Relaxed structures from a DFT study of an O vacancy holding one H in amorphous In-Si-Zn oxide (In:Si:Zn = 3:1:2)

They can include metastable forms and reference structures, such as a clean host or a free molecule. Learned potentials proposed many of the starting structures, and made any amorphous part.

A periodic cell (HIn30O84Si10Zn20, charge -1), relaxed in HSE06:
145
Lattice="12.2445 0 0 0 12.2445 0 0 0 12.2445" pbc="T T T"
Zn 4.879 10.751 0.187
Zn 1.026 5.224 0.257
O 11.608 1.009 0.418
O 6.358 6.941 0.548
O 3.639 7.192 0.525
In 7.23 9.102 0.691
Zn 9.605 12.233 0.738
O 8.698 5.185 0.767
O 1.11 11.321 0.793
In 8.092 3.263 0.918
Si 2.198 7.856 0.872
O 5.325 0.423 0.984
In 2.87 0.472 0.952
O 0.226 3.568 0.982
O 4.289 4.306 0.995
O 7.982 11.089 1.129
O 10.716 7.383 1.382
O 1.196 6.726 1.477
O 5.464 9.916 1.828
In 5.003 6.195 1.886
O 2.299 9.015 1.99
In 8.893 6.713 2.1
O 2.65 2.018 2.389
O 6.671 2.823 2.359
O 9.296 3.006 2.632
O 10.404 11.974 2.627
Zn 0.949 2.882 2.659
In 4.567 3 2.655
O 8.045 8.672 2.71
Zn 0.949 10.286 2.7
O 3.455 11.586 2.728
In 5.678 11.871 2.922
In 11.894 7.286 3.047
In 8.869 10.573 3.087
In 3.918 9.443 3.263
Zn 8.099 1.819 3.465
O 5.238 4.795 3.482
O 4.758 7.516 3.544
O 11.705 9.32 3.503
O 0.806 12.057 3.479
O 11.719 1.94 3.602
O 0.315 4.469 3.577
O 7.558 6.168 3.626
O 7.649 0.011 3.72
Si 11.511 0.337 3.716
O 10.244 5.954 3.718
Zn 7.086 4.327 3.824
In 10.615 3.831 3.904
O 2.735 5.056 3.924
O 4.804 1.367 4.007
Zn 6.54 8.258 4.14
In 2.663 0.65 4.202
O 5.604 10.154 4.496
Si 1.327 5.2 4.61
Zn 4.206 5.995 4.715
O 0.804 6.765 4.737
O 2.405 9.827 4.66
O 7.696 2.982 5.147
O 10.984 12.031 5.138
In 8.826 6.658 5.232
O 8.957 10.25 5.247
Zn 6.018 2.002 5.44
In 11.146 9.961 5.465
Zn 8.409 12.071 5.62
O 10.332 7.957 5.743
O 1.924 1.817 5.827
O 10.634 3.36 5.906
O 7.095 7.762 5.958
O 3.611 11.791 6.05
O 1.114 4.634 6.123
Si 2.556 10.465 6.105
O 4.704 3.184 6.199
O 6.555 0.38 6.311
In 5.487 10.8 6.448
O 4.013 5.79 6.582
In 12.162 7.222 6.613
H 0.156 9.084 6.555
In 0.199 2.775 6.745
O 1.203 11.051 6.682
Zn 8.222 9.205 6.798
O 8.534 5.424 6.903
In 8.836 3.309 6.998
O 9.154 0.76 7.138
O 3.396 9.391 7.052
In 3.498 1.629 7.169
Si 4.595 4.447 7.224
Zn 2.062 5.221 7.786
Zn 7 6.558 7.795
O 7.032 10.511 7.787
O 11.758 1.17 7.918
O 5.963 4.75 8.032
O 1.383 6.959 8.095
Si 10.354 0.356 8.178
In 10.02 6.396 8.182
O 8.658 7.922 8.16
O 10.9 11.057 8.245
O 3.459 3.878 8.294
In 7.141 0.499 8.354
O 5.088 1.489 8.516
In 0.813 11.777 8.542
O 7.629 2.491 8.613
O 10.024 3.63 8.714
O 0.841 3.725 8.674
Si 3.464 9.452 8.714
O 2.433 0.941 8.874
O 4.541 10.651 8.898
O 1.956 9.886 9.239
O 3.765 8.078 9.467
O 9.677 0.601 9.627
In 5.918 3.303 9.599
In 11.514 4.615 9.76
O 6.765 6.995 9.788
Zn 6.522 10.376 9.796
Zn 4.334 0.204 9.853
In 2.273 2.78 9.921
In 0.984 7.866 9.857
Zn 8.22 8.377 9.962
O 11.337 8.668 10.15
Zn 10.277 10.386 10.12
In 9.143 2.488 10.248
O 6.372 0.07 10.321
O 9.696 5.931 10.27
O 8.39 10.2 10.324
O 0.478 11.692 10.598
O 4.287 2.807 10.931
O 4.99 5.264 10.861
O 11.248 2.982 11.037
O 7.48 3.72 11.047
O 0.135 6.121 10.96
In 5.02 7.401 10.984
Zn 1.974 10.43 11.223
O 2.428 4.534 11.296
In 7.738 5.865 11.3
O 5.781 9.389 11.358
O 3.451 11.651 11.492
Si 3.993 4.278 11.643
In 10.663 7.362 11.594
O 1.516 1.885 11.677
O 1.678 8.559 11.734
O 8.623 7.861 11.912
Zn 6.981 0.311 12.146
Si 0.033 2.399 12.131
O 10.758 10.92 12.081
Si 12.106 11.779 12.085
O 8.588 1.488 12.186

A periodic cell (In30O85Si10Zn20), relaxed in r2SCAN:
145
Lattice="12.2445 0 0 0 12.2445 0 0 0 12.2445" pbc="T T T"
Zn 0.869 5.155 0.231
Zn 4.74 10.689 0.165
O 11.41 0.948 0.36
O 6.302 6.942 0.502
O 3.557 7.225 0.488
In 7.136 9.119 0.719
Zn 9.439 12.135 0.7
O 8.687 5.214 0.842
Si 2.087 7.822 0.845
O 0.976 11.301 0.815
O 5.106 0.313 0.98
In 2.782 0.405 0.975
In 7.923 3.299 0.962
O 0.051 3.527 0.992
O 4.162 4.313 1.029
O 7.803 11.124 1.191
O 10.73 7.453 1.432
O 1.156 6.631 1.461
In 4.952 6.178 1.831
O 5.342 9.858 1.814
O 2.135 8.958 1.998
O 6.488 2.457 2.194
In 8.926 6.755 2.195
O 2.558 1.974 2.399
Zn 0.845 2.777 2.601
O 10.322 11.897 2.572
In 4.477 3.027 2.737
O 7.981 8.685 2.713
O 3.3 11.512 2.796
O 8.866 3.424 2.946
Zn 0.899 10.29 2.872
In 5.576 11.856 2.946
In 12.011 7.377 3.052
In 8.797 10.567 3.139
In 3.834 9.37 3.249
O 11.456 1.965 3.402
O 5.463 4.777 3.397
Zn 7.881 1.874 3.53
O 4.735 7.45 3.523
O 0.362 4.375 3.587
O 0.647 12.09 3.58
Si 11.33 0.369 3.682
O 7.59 0.023 3.765
O 7.698 6.296 3.821
O 11.652 9.322 3.776
In 10.595 3.91 3.934
O 2.906 4.721 3.927
O 10.402 6.147 3.934
Zn 7.284 4.446 3.987
O 4.671 1.348 4.073
In 2.553 0.657 4.244
Zn 6.521 8.168 4.157
Si 1.478 5.059 4.537
O 5.467 10.151 4.522
O 1.114 6.697 4.56
O 2.23 9.613 4.598
Zn 4.34 5.862 4.673
O 10.731 12.174 5.121
O 7.564 3.022 5.317
O 8.922 10.207 5.308
In 8.997 6.861 5.43
Zn 5.891 2.041 5.487
Zn 8.36 12.123 5.604
In 11.074 10.139 5.745
O 1.757 1.857 5.861
O 10.544 3.39 5.911
O 7.146 7.848 5.972
Si 2.323 10.255 6.044
O 3.221 11.671 6.041
O 1.145 4.702 6.116
O 4.597 3.269 6.173
O 6.382 0.374 6.264
O 10.724 8.045 6.346
O 4.157 5.898 6.531
In 0.212 6.836 6.453
In 5.223 10.86 6.467
O 0.842 10.554 6.64
In 0.039 2.813 6.845
Zn 7.949 9.423 6.834
O 3.242 9.291 7.031
In 8.74 3.497 7.093
O 8.592 5.621 7.051
O 8.972 0.705 7.219
In 3.333 1.804 7.197
Si 4.592 4.528 7.223
O 11.693 1.013 7.822
O 11.419 5.805 7.911
Zn 7.02 6.558 7.851
O 6.797 10.612 7.851
O 5.976 4.73 8.048
Zn 1.952 5.164 7.991
O 1.588 7.041 8.001
O 10.717 10.922 8.002
Si 10.252 0.265 8.125
In 6.938 0.552 8.308
O 3.437 3.955 8.299
O 8.4 8.238 8.256
O 4.929 1.521 8.498
In 10.074 7.203 8.45
In 0.73 11.677 8.5
O 7.53 2.481 8.731
O 10.03 3.287 8.687
O 0.797 3.649 8.711
Si 3.323 9.418 8.691
O 4.357 10.663 8.826
O 2.307 0.877 8.861
O 1.805 9.856 9.207
O 3.616 8.09 9.534
O 9.779 0.407 9.675
In 5.828 3.339 9.677
In 11.295 4.62 9.652
Zn 4.176 0.202 9.839
O 6.695 6.963 9.817
In 0.959 7.766 9.811
Zn 6.363 10.467 9.823
O 11.163 8.532 9.899
In 2.146 2.685 10.003
Zn 7.925 8.49 10.111
Zn 10.083 10.487 10.135
O 9.64 5.994 10.234
In 9.082 2.317 10.291
O 6.195 0.139 10.351
O 8.222 10.301 10.457
O 0.301 11.586 10.571
O 4.862 5.212 10.858
O 0.048 6.107 10.934
O 4.162 2.754 10.98
O 11.118 2.989 11.033
In 4.936 7.364 10.978
O 7.42 3.75 11.115
Zn 1.833 10.382 11.23
O 2.3 4.487 11.309
In 7.747 5.875 11.329
O 5.69 9.371 11.328
O 3.305 11.587 11.454
In 10.631 7.377 11.632
O 1.358 1.813 11.725
Si 3.864 4.24 11.675
O 1.472 8.52 11.73
O 8.598 7.899 11.944
Si 12.107 2.355 12.131
O 10.64 10.797 12.096
Si 11.968 11.713 12.088
Zn 6.787 0.38 12.204
O 8.479 1.475 12.226

A periodic cell (HIn30O84Si10Zn20, charge +1), relaxed in r2SCAN:
145
Lattice="12.2445 0 0 0 12.2445 0 0 0 12.2445" pbc="T T T"
O 8.399 1.425 0.058
Zn 0.85 5.038 0.246
O 11.376 0.848 0.257
O 3.643 7.286 0.489
O 9.033 5.253 0.596
In 3.3 0.908 0.734
Si 2.135 7.794 0.748
O 0.451 10.835 0.709
O 5.467 0.317 0.822
In 7.121 9.013 0.828
O 0.072 3.361 0.937
In 8.022 3.392 0.992
Zn 9.22 12.141 0.954
O 6.755 6.894 1.095
O 3.995 4.597 1.275
O 1.12 6.635 1.356
O 10.47 7.554 1.577
O 5.381 9.893 1.685
O 8.133 10.636 1.695
In 4.905 6.443 1.907
O 2.079 8.967 1.875
In 8.633 6.539 2.151
O 6.505 2.884 2.339
O 2.597 2.145 2.351
O 3.468 11.711 2.544
Zn 0.8 2.816 2.644
O 9.324 3.034 2.621
Zn 0.767 10.372 2.608
O 10.294 12.024 2.687
In 5.707 11.995 2.87
In 4.436 3.346 2.969
In 12.073 7.395 2.963
In 3.758 9.57 3.035
In 9.492 9.96 3.094
O 8.175 8.25 3.401
Zn 7.918 2.177 3.548
O 0.362 4.487 3.548
O 5.416 5.161 3.525
O 0.66 12.137 3.473
O 4.727 7.749 3.628
Si 11.385 0.46 3.736
O 11.465 9.388 3.66
O 11.59 2.072 3.786
In 10.474 4.099 3.941
In 2.585 0.736 4.05
O 4.673 1.482 4.044
O 2.975 4.773 4.006
O 8.491 5.473 3.954
O 7.284 0.489 4.202
O 10.772 6.335 4.317
Zn 6.387 8.615 4.343
O 2.054 9.738 4.307
O 5.448 10.377 4.443
Si 1.515 5.185 4.463
O 1.144 6.791 4.527
Zn 6.894 4.668 4.551
Zn 4.274 6.181 4.859
In 8.966 7.181 5.213
Zn 8.803 12.175 5.226
O 10.815 12.187 5.182
O 9.027 10.205 5.29
Zn 6.04 1.861 5.429
O 7.648 3.08 5.443
O 1.868 1.913 5.8
In 11.115 10.09 5.819
Si 2.19 10.289 5.783
O 3.096 11.672 5.76
O 10.746 3.994 6.066
O 1.232 4.812 6.09
H 3.357 6.626 6.144
O 7.207 8.101 6.09
O 5.946 5.593 6.194
In 11.793 6.231 6.162
O 4.673 3.255 6.255
In 5.048 11.007 6.371
O 10.605 8.1 6.457
O 0.782 10.607 6.518
In 0.168 2.772 6.721
O 3.039 9.229 6.738
O 5.452 0.749 6.947
Zn 8.104 9.631 6.959
O 8.773 0.522 7.128
In 3.464 1.673 7.132
In 8.72 3.915 7.09
O 8.797 6.06 7.108
Si 5.363 4.404 7.154
Zn 2.557 5.69 7.337
Zn 6.939 6.741 7.525
O 6.604 10.585 7.742
O 11.503 1.093 7.755
O 10.737 10.929 7.93
Si 10.134 0.245 8.025
O 6.641 3.923 8.062
O 4.27 5.024 8.184
O 11.806 6.312 8.236
O 3.916 10.952 8.345
In 6.978 0.332 8.407
Si 3.149 9.498 8.368
In 0.617 11.618 8.444
In 9.974 7.408 8.494
O 0.736 3.62 8.594
O 2.122 0.785 8.682
O 9.718 3.379 8.767
O 8.746 9.123 8.776
O 2.392 6.67 8.978
O 4.057 2.309 9.14
O 4.297 8.605 9.096
O 1.698 9.643 9.075
O 9.559 0.268 9.547
O 6.551 6.848 9.482
Zn 5.56 10.151 9.468
In 11.282 4.606 9.553
In 4.36 6.584 9.701
Zn 3.779 0.207 9.765
O 7.202 1.772 9.811
In 0.77 7.555 9.802
In 2.074 2.716 9.873
In 5.779 3.304 9.944
Zn 10.156 10.239 9.926
O 9.563 6.022 10.067
O 11.129 8.474 10.091
Zn 7.476 8.572 10.096
O 5.692 12.005 10.132
In 9.189 2.189 10.413
O 0.118 11.399 10.49
O 11.192 2.875 10.906
O 4.852 4.991 11.001
O 12.117 5.939 11.06
O 7.385 3.88 11.244
In 7.732 5.92 11.204
O 6.178 9.515 11.225
O 2.338 4.343 11.359
Zn 1.709 10.349 11.393
O 3.243 11.553 11.525
Zn 6.615 0.802 11.59
O 1.392 1.703 11.578
O 1.578 8.412 11.586
In 10.486 7.17 11.748
O 8.478 7.981 11.681
O 4.262 2.562 11.835
O 10.167 10.901 11.838
Si 12.15 2.212 12.048
Si 3.825 4.133 11.989
Si 11.649 11.55 11.96
Zn 4.929 10.759 12.213

A periodic cell (HIn30O84Si10Zn20, charge +1), relaxed in HSE06:
145
Lattice="12.2445 0 0 0 12.2445 0 0 0 12.2445" pbc="T T T"
O 8.397 1.426 0.046
O 11.371 0.855 0.227
Zn 0.855 5.058 0.243
O 3.641 7.284 0.526
O 8.967 5.239 0.599
O 0.439 10.848 0.699
In 3.343 0.91 0.762
Si 2.143 7.811 0.763
In 7.119 9.014 0.826
O 5.481 0.326 0.851
O 0.073 3.366 0.916
Zn 9.238 12.124 0.93
In 8.015 3.38 0.988
O 6.745 6.947 1.166
O 4.019 4.596 1.265
O 1.113 6.666 1.365
O 10.469 7.483 1.562
O 5.405 9.916 1.713
O 8.189 10.591 1.66
In 4.905 6.446 1.925
O 2.109 9.007 1.86
In 8.615 6.539 2.148
O 6.498 2.899 2.326
O 2.603 2.13 2.352
Zn 0.794 2.805 2.616
O 9.308 3.061 2.636
Zn 0.766 10.365 2.602
O 3.49 11.719 2.577
O 10.311 12.004 2.679
In 5.692 12.008 2.903
In 4.437 3.353 2.961
In 12.041 7.368 2.966
In 3.773 9.575 3.047
In 9.495 9.964 3.108
O 8.211 8.255 3.424
O 0.359 4.468 3.548
O 5.394 5.155 3.53
O 0.675 12.124 3.481
Zn 7.891 2.209 3.555
O 4.734 7.76 3.636
O 11.46 9.364 3.645
Si 11.396 0.442 3.725
O 11.592 2.049 3.753
In 10.486 4.079 3.944
O 4.667 1.505 4.046
O 2.958 4.774 4.006
O 8.475 5.499 3.952
In 2.588 0.738 4.064
O 7.287 0.498 4.193
O 10.768 6.301 4.331
Zn 6.403 8.624 4.346
O 2.073 9.718 4.317
Si 1.501 5.176 4.464
O 1.117 6.777 4.521
O 5.454 10.387 4.472
Zn 6.885 4.703 4.562
Zn 4.251 6.19 4.851
In 8.973 7.178 5.21
Zn 8.804 12.175 5.231
O 10.823 12.173 5.168
O 9.041 10.211 5.297
Zn 6.027 1.869 5.443
O 7.629 3.098 5.455
O 1.873 1.911 5.818
In 11.119 10.087 5.816
Si 2.194 10.276 5.786
O 3.089 11.662 5.763
O 10.742 3.949 6.054
O 1.216 4.813 6.088
H 3.323 6.659 6.133
O 7.226 8.096 6.093
O 5.927 5.601 6.195
In 11.794 6.234 6.157
O 4.669 3.254 6.276
O 10.61 8.097 6.445
In 5.032 11.005 6.389
O 0.783 10.585 6.52
In 0.169 2.766 6.728
O 3.051 9.228 6.745
O 5.435 0.744 6.953
Zn 8.101 9.627 6.967
O 8.774 0.507 7.136
In 3.461 1.684 7.147
In 8.728 3.917 7.079
O 8.81 6.052 7.1
Si 5.355 4.412 7.155
Zn 2.549 5.711 7.329
Zn 6.951 6.729 7.518
O 11.51 1.081 7.735
O 6.601 10.595 7.747
O 10.745 10.931 7.938
Si 10.141 0.245 8.024
O 6.631 3.947 8.065
O 4.259 5.039 8.17
O 11.801 6.303 8.221
In 6.966 0.333 8.401
Si 3.152 9.486 8.375
O 3.916 10.939 8.359
In 0.63 11.619 8.436
In 9.989 7.401 8.481
O 0.718 3.604 8.6
O 2.132 0.782 8.676
O 9.704 3.395 8.763
O 8.754 9.095 8.778
O 2.391 6.677 8.984
O 4.041 2.333 9.145
O 4.3 8.597 9.105
O 1.701 9.633 9.069
O 9.577 0.293 9.541
In 11.278 4.607 9.545
O 6.553 6.832 9.483
Zn 5.551 10.166 9.479
In 4.361 6.574 9.683
Zn 3.767 0.206 9.781
O 7.198 1.776 9.784
In 0.78 7.553 9.821
In 2.07 2.731 9.87
In 5.776 3.305 9.928
Zn 10.177 10.223 9.904
O 9.579 6.021 10.054
Zn 7.481 8.546 10.108
O 11.138 8.452 10.088
O 5.686 12.026 10.133
In 9.175 2.191 10.395
O 0.145 11.402 10.477
O 11.147 2.903 10.914
O 4.837 4.978 10.979
O 12.111 5.943 11.053
O 7.365 3.866 11.235
In 7.763 5.882 11.161
O 6.207 9.544 11.226
O 2.342 4.343 11.367
Zn 1.716 10.359 11.424
O 1.356 1.724 11.532
Zn 6.614 0.808 11.592
O 1.6 8.415 11.591
O 3.252 11.569 11.56
In 10.482 7.167 11.736
O 8.463 7.928 11.686
O 4.253 2.556 11.843
O 10.185 10.907 11.797
Si 11.658 11.562 11.933
Si 12.13 2.229 12.023
Si 3.828 4.128 11.985
Zn 4.946 10.771 12.241

A periodic cell (HIn30O84Si10Zn20, charge +1), relaxed in r2SCAN:
145
Lattice="12.2445 0 0 0 12.2445 0 0 0 12.2445" pbc="T T T"
Zn 4.913 10.61 0.019
O 11.194 0.793 0.213
O 6.181 7.001 0.195
Zn 0.891 4.978 0.33
O 3.553 7.285 0.389
O 0.613 11.004 0.49
In 3.345 0.709 0.849
O 8.571 5.309 0.792
Si 2.063 7.798 0.794
In 7.223 8.971 0.844
O 12.24 3.302 0.889
Zn 9.253 12.154 0.861
O 5.434 0.113 0.98
In 7.895 3.342 0.953
O 3.809 4.532 1.223
O 1.159 6.588 1.43
O 10.568 7.528 1.538
In 4.952 6.31 1.7
O 5.386 9.723 1.663
O 8.016 10.873 1.734
O 2.132 8.918 1.967
O 6.363 2.584 2.103
O 2.581 1.995 2.341
Zn 1.282 10.65 2.266
In 8.915 6.454 2.429
Zn 0.843 2.701 2.496
O 3.174 11.5 2.532
O 10.395 11.815 2.589
In 4.401 3.19 2.823
O 8.997 3.322 2.771
O 8.007 8.393 2.752
In 6.252 11.583 2.78
In 12.025 7.317 3.012
In 9.475 9.907 3.063
In 3.872 9.48 3.163
O 0.329 4.391 3.336
O 5.408 4.967 3.258
O 11.584 1.883 3.47
O 4.794 7.589 3.457
O 0.707 11.937 3.549
Si 11.433 0.28 3.647
Zn 7.63 2.288 3.614
O 11.306 9.156 3.836
In 10.609 3.816 3.898
O 10.405 6.045 3.948
In 2.594 0.66 4.127
O 2.832 4.662 4.138
O 7.337 0.481 4.179
O 4.533 1.565 4.161
O 7.712 6.309 4.164
Zn 4.057 6.08 4.424
Zn 6.584 8.122 4.35
O 5.608 10.209 4.418
Si 1.302 5.001 4.487
O 1.077 6.638 4.501
O 2.324 9.378 4.604
Zn 6.612 4.906 4.757
O 10.859 12.137 5.126
O 8.988 10.15 5.246
Zn 8.845 12.141 5.153
O 7.341 3.267 5.448
Zn 5.76 2.137 5.532
In 9.168 6.899 5.534
In 11.094 10.067 5.804
O 3.207 11.58 5.802
O 1.734 1.681 5.859
O 10.394 3.242 5.858
O 0.76 4.468 5.925
O 5.233 5.839 5.94
Si 2.358 10.175 5.965
O 7.299 7.957 6.262
In 5.236 11.051 6.29
O 4.399 3.345 6.461
In 0.724 7.533 6.508
O 10.684 8.008 6.543
O 0.87 10.516 6.578
In 12.211 2.563 6.66
O 8.889 0.652 6.949
O 5.419 0.801 6.903
Zn 8.15 9.546 6.996
In 8.696 3.611 7.084
Si 4.59 4.835 7.063
O 3.284 9.314 7.064
In 3.382 1.606 7.165
O 8.746 5.804 7.285
O 3.215 5.422 7.647
Zn 1.384 5.053 7.664
Zn 6.867 6.589 7.705
O 6.775 10.738 7.727
O 11.515 0.996 7.885
O 10.629 10.907 7.872
Si 10.081 0.226 7.996
In 7.119 0.56 8.238
O 5.795 4.914 8.168
O 12.116 6.196 8.406
In 0.654 11.621 8.411
In 10.097 7.255 8.507
O 4.188 11.154 8.521
O 7.394 2.566 8.593
O 0.698 3.487 8.582
O 2.168 0.747 8.733
O 9.949 3.396 8.673
Si 3.412 9.717 8.668
O 8.87 9.012 8.781
H 3.058 6.25 8.909
O 4.04 2.377 9.17
O 1.9 9.851 9.267
O 9.259 0.362 9.413
Zn 5.865 10.517 9.531
O 4.462 8.891 9.572
In 5.8 3.464 9.674
In 11.294 4.588 9.695
O 6.627 7.006 9.681
O 2.836 6.734 9.759
Zn 4.004 0.417 9.864
In 2.02 2.584 9.91
In 0.907 7.453 9.921
Zn 10.267 10.139 9.861
O 11.255 8.407 10.02
O 6.036 0.327 10.085
In 9.003 2.354 10.231
O 9.629 6.01 10.178
Zn 7.615 8.669 10.162
O 12.092 11.371 10.316
In 4.694 7.063 10.728
O 10.974 2.895 10.975
O 7.474 3.775 11.048
O 4.813 4.81 11.025
In 7.734 5.949 11.219
O 12.157 5.92 11.182
Zn 1.778 10.38 11.231
O 2.259 4.172 11.344
O 6.492 9.908 11.252
O 1.146 1.569 11.474
O 3.376 11.541 11.475
In 10.575 7.296 11.74
O 1.419 8.477 11.71
O 8.581 8.025 11.756
Zn 6.571 0.779 11.876
O 4.131 2.359 11.933
O 10.178 10.762 11.871
Si 11.607 11.538 11.864
Si 11.983 2.167 12.009
Si 3.756 3.953 11.954
O 8.357 1.447 12.179

A periodic cell (HIn30O84Si10Zn20, charge +1), relaxed in HSE06:
145
Lattice="12.2445 0 0 0 12.2445 0 0 0 12.2445" pbc="T T T"
Zn 4.949 10.595 0.03
O 11.18 0.804 0.181
O 6.162 7.012 0.195
Zn 0.904 4.985 0.337
O 3.55 7.28 0.39
O 0.64 11.052 0.424
O 8.477 5.292 0.828
Si 2.072 7.816 0.801
In 3.472 0.71 0.911
O 0.025 3.29 0.864
In 7.234 8.951 0.851
Zn 9.289 12.135 0.861
O 5.515 0.095 1.001
In 7.878 3.313 0.955
O 3.813 4.537 1.223
O 1.159 6.62 1.438
O 10.564 7.445 1.53
In 4.948 6.318 1.698
O 5.415 9.719 1.684
O 8.056 10.834 1.731
O 2.174 8.961 1.941
O 6.332 2.632 2.118
Zn 1.329 10.705 2.197
O 2.594 1.978 2.342
In 8.903 6.43 2.439
Zn 0.834 2.661 2.473
O 3.219 11.512 2.559
O 10.432 11.767 2.58
O 8.021 8.373 2.749
In 4.376 3.228 2.846
O 9.002 3.28 2.757
In 6.314 11.519 2.783
In 11.99 7.279 3.017
In 9.48 9.887 3.082
In 3.884 9.489 3.183
O 0.318 4.353 3.337
O 5.383 4.998 3.263
O 11.582 1.847 3.455
O 4.79 7.599 3.451
O 0.736 11.93 3.534
Si 11.454 0.246 3.636
Zn 7.594 2.29 3.609
In 10.602 3.775 3.884
O 10.384 6.005 3.95
O 11.275 9.099 3.857
O 7.365 0.462 4.136
In 2.606 0.669 4.143
O 2.817 4.666 4.129
O 4.498 1.638 4.203
O 7.718 6.308 4.179
Zn 4.032 6.1 4.424
Zn 6.59 8.102 4.361
O 5.612 10.218 4.435
Si 1.286 4.982 4.477
O 1.053 6.612 4.483
O 2.351 9.358 4.633
Zn 6.587 4.926 4.763
Zn 8.857 12.136 5.149
O 10.878 12.101 5.108
O 8.988 10.148 5.238
O 7.332 3.281 5.445
In 9.173 6.872 5.546
Zn 5.733 2.19 5.571
O 10.406 3.229 5.847
In 11.084 10.051 5.811
O 3.213 11.572 5.803
O 1.738 1.67 5.873
O 0.761 4.449 5.916
O 5.199 5.844 5.942
Si 2.363 10.173 5.982
O 7.315 7.943 6.275
In 5.237 11.069 6.293
O 4.368 3.367 6.51
In 0.749 7.558 6.479
O 10.652 8.001 6.554
O 0.873 10.521 6.587
In 12.217 2.558 6.659
O 8.888 0.675 6.93
O 5.413 0.812 6.903
Zn 8.156 9.537 7.006
In 8.713 3.598 7.068
Si 4.554 4.867 7.078
O 3.284 9.325 7.091
In 3.384 1.612 7.172
O 8.749 5.781 7.285
O 3.177 5.461 7.641
Zn 1.348 5.06 7.656
Zn 6.88 6.583 7.724
O 6.783 10.756 7.709
O 10.581 10.909 7.842
O 11.515 0.98 7.856
Si 10.072 0.232 7.978
In 7.124 0.576 8.221
O 5.751 4.952 8.183
O 12.101 6.191 8.439
In 0.678 11.653 8.403
In 10.107 7.253 8.513
O 4.207 11.167 8.527
O 7.377 2.584 8.572
O 0.677 3.49 8.579
O 2.187 0.768 8.723
O 9.943 3.387 8.667
Si 3.423 9.741 8.684
O 8.876 8.992 8.797
H 3.04 6.279 8.899
O 4.047 2.388 9.191
O 1.92 9.913 9.283
O 9.242 0.396 9.384
Zn 5.882 10.529 9.526
O 4.461 8.912 9.598
In 5.796 3.487 9.66
In 11.264 4.586 9.695
O 2.835 6.763 9.749
O 6.623 6.994 9.705
Zn 10.3 10.13 9.839
Zn 4.016 0.431 9.881
In 2.028 2.62 9.888
In 0.894 7.409 9.963
O 11.261 8.383 10.038
O 6.058 0.323 10.064
In 8.972 2.368 10.218
O 9.613 6.013 10.181
Zn 7.628 8.644 10.185
O 12.034 11.383 10.254
In 4.688 7.061 10.73
O 10.862 2.972 11.037
O 7.461 3.768 11.041
O 4.815 4.805 11.033
In 7.721 5.937 11.238
O 12.141 5.903 11.195
Zn 1.829 10.384 11.234
O 1.029 1.602 11.324
O 2.274 4.175 11.345
O 6.524 9.917 11.253
O 3.42 11.563 11.517
In 10.562 7.28 11.738
O 1.435 8.481 11.709
Zn 6.623 0.715 11.847
O 8.579 7.995 11.782
Si 11.614 11.563 11.815
O 10.204 10.762 11.862
Si 11.931 2.196 11.969
O 4.121 2.355 11.952
Si 3.762 3.948 11.961
O 8.364 1.441 12.184
